formula, symmetry, system, functional, ΔE_sub [eV]
monoclinic BaSrPtO3, No. 12, "P_O defect (site 2 of 3), 1 out of 18", r2SCAN+D3(BJ)-ATM, 4.79